Calculated properties

Na3V(BO3)(PO4) [P21/m] by r2SCAN+U => effective density of states in the valence band at 300 K 5e+20 per cm³, valence-band separation E_v1 − E_v2 within the VBM spin channel 0.09 eV, depth of the opposite-spin valence-band top below the VBM 1.52 eV
SnTe₂ (tin ditelluride) [I4/mmm] by r2SCAN+rVV10 => DOS at E_F with SOC 0.56 per eV per atom
rhombohedral samarium by DFT-r2SCAN => plasma energy 3.50 eV, RMS Fermi velocity 3.89 ×10⁵ m/s, bulk resistivity × electron mean free path 16.4 ×10⁻¹⁶ Ω m², min. plasma freq. 3.47 eV, largest intraband plasma frequency 3.55 eV, resistivity × MFP along the best axis 14.6 ×10⁻¹⁶ Ω m²
ScGaAl [Pnma] by DFT-r2SCAN => plasma energy 3.46 eV, RMS Fermi velocity 3.62 ×10⁵ m/s, bulk resistivity × electron mean free path 15.9 ×10⁻¹⁶ Ω m², min. plasma freq. 3.12 eV, largest intraband plasma frequency 3.62 eV, resistivity × MFP along the best axis 12.8 ×10⁻¹⁶ Ω m²
KGeSe₃ [P1̄] by DFT-HSE06 => calculated energy gap 2.1 eV
SrCaAl2Si2 [P-3m1] by DFT-r2SCAN => electric field gradient V_zz at Sr 0.81 ×10²¹ V/m², asymmetry parameter η of the Sr EFG tensor 0.00, absolute value of the nuclear quadrupole coupling constant of strontium 5.94 MHz, Sr NQR frequency ν_NQR (highest line) 0.990 MHz, electric field gradient V_zz at Ca 0.52 ×10²¹ V/m², asymmetry parameter η of the Ca EFG tensor 0.00
C16H16BLiO20 [I-4] by r2SCAN+rVV10 => bulk modulus 12 GPa
C₇H₁₂ClCuN₅O₆ [P1̄] by r2SCAN+rVV10 => total magnetic moment per atom 0.0 μ_B/atom